DFT results

| compound | system | theory | remark | result |
|---|---|---|---|---|
| hydroxylated (0001) surface of wurtzite-type ZnO, bearing 5.6 bridging OH groups per square nanometre | reaction O-H* + In(NMe2)3 → O-In(NMe2)2* + HNMe2 (first ligand exchange), 1.08 nm² supercell | rev-vdW-DF2//r²SCAN+rVV10 | not checked against measurements; a more strongly bound state lies off this path; the polar slab has an unscreened field | adsorption energy before reaction (negative if bound) -2.57 eV |
| subsurface Si interstitial at the Al-terminated θ-CuAl₂(001) surface | Si coverage of 1.4 atoms/nm², most favorable site 2.15 to 5 Å beneath the surface | rev-vdW-DF2 | metastable, as a structure with a displaced host atom lies lower | height of Si above the clean surface's top atoms -4.55 Å; distance from Si to the nearest Al 2.42 Å; distance from Si to the nearest Cu 2.60 Å; Bader charge of Si -1.64 e |
| first intermediate in the aqueous cleavage of the Si-Si bond of SiF2-Si on an edge of a ten-atom cage cut from silicon and capped with H, as on a (100) face (a cluster model of silicon) by OH⁻ with N(CH3)4⁺ | 3 further explicit waters, etchant at 1 mol/L, its parts already together, associative path; at this point: adduct | B3LYP-D4/C-PCM | - | Si-Si distance (bond to the leaving group) 2.362 Å; Si-O distance (new bond) 1.697 Å; angle between the new bond and the bond to the leaving group 124 degrees |
| wurtzite aluminum nitride | magnesium-for-aluminum substitution complexed with a zinc-for-aluminum substitution, charge +1, spin 3/2, about C1 symmetry, nucleus: N with 3 Al at 1.89 to 1.92 Å and 1 Zn at 2.07 Å, 6.12 Å from the atom with the most spin | PBEsol on HSE06 geometries | the ground state is unsure | isotropic ¹⁴N hyperfine coupling a 2.89 MHz; axial ¹⁴N hyperfine coupling b (A∥ = a + 2b) 4.79 MHz; quadrupole coupling eQVzz/h of ¹⁴N 2.97 MHz; net spin on the atom (in its Voronoi cell) 0.344 electrons |